DFT results

crystal; space group; theory; nearest neighbours (Hf–Ir) [Å]; nearest neighbours (Sc–Ir) [Å]; nearest neighbours (Sc–Ga) [Å]
intermetallic ScHfIrGa; #99; r²SCAN; 2.78; 2.86; 2.88